When VMn2Si (P4/mmm) (under biaxial strain of +3% in the (001) plane) is calculated with vdW-DF2, the orbital magnetic moment μ_L of the most magnetic species is 0.013 μ_B, the total energy per atom referenced to zero strain is 22.92 meV atom⁻¹ and the mean in-plane normal stress in the tension-positive convention is 9.997 GPa.